Calculated properties

Mg3Ni3Al2 (space group No. 123) by DFT-r2SCAN → calculated density 4.27 g/cm³, E_hull (compound itself excluded from the hull) 47 meV/atom, cohesive energy per atom 3.65 eV/atom, total density of states (TDOS) at EF 0.41 per eV per atom
cubic boron nitride by DFT-r2SCAN → calculated density 3.50 g/cm³, cohesive energy per atom 6.81 eV/atom; vs lab value: density = 3.48 g/cm³ (cubic, zincblende, theoretical density), cohesive energy = 309 kcal/mol (cubic, four-coordinate structure)
MgTi4C2N3 (space group No. 71) by DFT-r2SCAN → calculated density 4.75 g/cm³, E_hull (compound itself excluded from the hull) 9 meV/atom, total density of states (TDOS) at EF 0.16 per eV per atom
Ce3Ge2Si (space group No. 63) by DFT-r2SCAN → calculated density 6.49 g/cm³, E_hull (compound itself excluded from the hull) 21 meV/atom, cohesive energy per atom 4.87 eV/atom, total density of states (TDOS) at EF 0.69 per eV per atom
RbSn2As2 (space group No. 164) by r2SCAN+rVV10 → calculated density 5.18 g/cm³, E_hull (compound itself excluded from the hull) 49 meV/atom, cohesive energy per atom 3.11 eV/atom, total density of states (TDOS) at EF 0.28 per eV per atom
CoPt2 (space group No. 186) by DFT-r2SCAN → calculated density 17.52 g/cm³, E_hull (compound itself excluded from the hull) 47 meV/atom, cohesive energy per atom 5.47 eV/atom, total density of states (TDOS) at EF 0.82 per eV per atom
NiPt3Zn4 (space group Cmmm) by DFT-r2SCAN → calculated density 13.82 g/cm³, E_hull (compound itself excluded from the hull) 13 meV/atom, cohesive energy per atom 3.98 eV/atom, total density of states (TDOS) at EF 0.23 per eV per atom
Ca3LaN3 (space group No. 194) by DFT-r2SCAN → calculated density 3.81 g/cm³, E_hull (compound itself excluded from the hull) 83 meV/atom, cohesive energy per atom 4.55 eV/atom
SrPtZn (space group No. 62) by DFT-r2SCAN → calculated density 8.86 g/cm³, E_hull (compound itself excluded from the hull) 6 meV/atom, cohesive energy per atom 3.75 eV/atom, total density of states (TDOS) at EF 0.30 per eV per atom
TlPbIn9Hf3(BO3)14 (space group R3) by DFT-r2SCAN → calculated density 5.90 g/cm³, E_hull (compound itself excluded from the hull) 22 meV/atom, cohesive energy per atom 6.06 eV/atom
NaNiP (space group No. 129) by DFT-r2SCAN → calculated density 3.85 g/cm³, cohesive energy per atom 3.56 eV/atom, total density of states (TDOS) at EF 0.612 per eV per atom
ZnAl (space group R-3m) by DFT-r2SCAN → calculated density 5.05 g/cm³, E_hull (compound itself excluded from the hull) 32 meV/atom, cohesive energy per atom 2.50 eV/atom, total density of states (TDOS) at EF 0.32 per eV per atom